Simulation summary

Crystal  Symmetry  System  Method  Remark  Formation enthalpy [eV/atom]
AgCl2Na  P3m1  -  LDA  -  -1.27
Ag3InO2  Cmme  -  PBEsol  -  -0.16
GaN5Sr6  P63/mcm  -  PBEsol+D3  doubtful: it includes the strain energy of another functional's geometry  -1.02
CeZr  R-3m  -  LDA  doubtful: it includes the strain energy of another functional's geometry  0.15
Cl6Cs2HfW  P-3m1  -  r²SCAN  doubtful: it includes the strain energy of another functional's geometry  -1.53
MnW  R-3m  -  PBE  not the ground state  0.36
Ge7Si5  Cm  -  PBEsol  -  0.02
N2SiZn  P-6m2  -  PBE+D3(BJ)  -  0.37
Al3C3Y  P63/mmc  -  PBEsol  -  -0.34
Ag2AuSn  Pmm2  -  SCAN  doubtful: it includes the strain energy of another functional's geometry  0.08
ordered W0.5Mo0.5Se0.25Te1.75  Pm  -  PET-MAD-S 1.6 (machine-learned potential)  doubtful: it includes the strain energy of another functional's geometry  -0.25
CdO2Sn  Cm  ordered, space group Cm, 100% unlike pairs  revPBE+D3(BJ)  doubtful: it includes the strain energy of another functional's geometry  -1.14
BiTiO3  R3m  -  LAK  doubtful: it includes the strain energy of another functional's geometry  -2.19
Al2GaNSb2  P3m1  -  r²SCAN  -  0.03
ordered In0.5AlGa0.5S3  R3  -  LDA  -  -0.93
AlN4Y3  Cmmm  Imma ordering  PBEsol  -  -1.54